DFT results

[DFT (r2SCAN)] GeIr2RuSiTi2(0 1 0) surface (Cc): work function φ = 4.34 eV
[DFT (r2SCAN)] Cr2Si(2 1 1) surface (I4/mcm): work function φ = 4.46 eV
[DFT (r2SCAN)] Ca4S2Si(0 2 3) surface (Cmcm): work function φ = 2.82 eV
[DFT (r2SCAN)] Co2NaO4(10-17) surface (R-3m): work function φ = 3.56 eV
[DFT (r2SCAN)] IrNi2Ta(0 0 1) surface (Cmcm), no spin: work function φ = 5.16 eV
[DFT (r2SCAN)] Co2Ge3(01-11) surface (P-3m1): work function φ = 4.54 eV
[DFT (r2SCAN)] In2PdSr(0 1 0) surface (Cmcm): work function φ = 2.62 eV
[DFT (r2SCAN)] ScGa3 (P63/mmc), (0001) surface: work function φ = 4.38 eV
[DFT (r2SCAN)] B20 FeGe(2 0 1) surface: work function φ = 4.68 eV
[DFT (r2SCAN)] Ir2Ni9Zn(0001) surface (P-3m1): work function φ = 5.08 eV
[r²SCAN+rVV10] La3OSn(1 1 0) surface (Pm-3m): work function φ = 2.52 eV
[DFT (PBEsol)] VW (Fd-3m), (331) surface: work function φ = 4.50 eV
[DFT (r2SCAN)] Al3Fe4(0 0 1) surface (I4/mmm): work function φ = 3.89 eV
[DFT (r2SCAN)] CdPt2Ti(0 0 1) surface (Pmma): work function φ = 4.38 eV
[DFT (r2SCAN)] Pd2PtTi2(0 1 0) surface (Cmcm): work function φ = 4.42 eV
[DFT (r2SCAN)] Si2Y3(0001) surface (R-3): work function φ = 2.98 eV
[DFT (r2SCAN)] Al2BRe3(1 1 0) surface (P4_132): work function φ = 4.52 eV
[DFT (r2SCAN)] TaPd2 (Cmcm), (001) surface: work function φ = 4.77 eV
[DFT (r2SCAN)] Ni2RhGe3 (Cmmm), (111) surface, no spin: work function φ = 4.83 eV
[DFT (r2SCAN)] C2NaO2TaTi2(0001) surface (R-3m): work function φ = 2.59 eV
[r²SCAN+rVV10] IrMg(2 1 1) surface (Pm-3m): work function φ = 4.23 eV
[DFT (r2SCAN)] Hf2IrMn(1 1 1) surface (P4/mmm), no spin: work function φ = 4.34 eV
[DFT (r2SCAN)] C4GeMo2Ti3(10-12) surface (P6_3/mmc): work function φ = 3.98 eV
[DFT (r2SCAN)] O6Rh3Tl(0 0 1) surface (Cmcm): work function φ = 4.68 eV
[DFT (r2SCAN)] NbRu2Y(3 1 1) surface (Fm-3m): work function φ = 3.26 eV
[DFT (PBEsol)] CaNi4Al (Cmmm), (100) surface, no spin: work function φ = 3.88 eV
[DFT (r2SCAN)] V2W(1 1 2) surface (Cmme): work function φ = 4.58 eV
[DFT (r2SCAN)] TiNi2Pt (P4/mmm), (111) surface, no spin: work function φ = 5.04 eV
[DFT (r2SCAN)] N6Ta5(0001) surface (P6_3/mcm): work function φ = 3.80 eV
[DFT (r2SCAN)] BaP4Rh2(0 0 1) surface (Fddd): work function φ = 2.72 eV
[DFT (r2SCAN)] P9Ti8(0001) surface (P-3m1): work function φ = 5.74 eV
[DFT (r2SCAN)] FePd13(1 0 0) surface (C2/m): work function φ = 4.86 eV